cubic RbOs2S6 (space group Fd-3m) by PET-OMat-S (machine-learned potential) (remark: without LO-TO splitting) -> highest zone-center phonon frequency 437 cm-1
cubic Ga3BAs4 (space group P-43m) by PBE0 -> calculated smallest direct gap 1.993 eV
tetragonal ordered Zr0.5Ti0.5O2 (space group P-4m2), at 10 GPa by PET-OMat-S (machine-learned potential) -> lowest optical phonon at the zone centre (negative if imaginary) -132.0 cm⁻¹
HfZr3O8 (space group C222) by LAK -> mean electron effective mass 0.67 m_e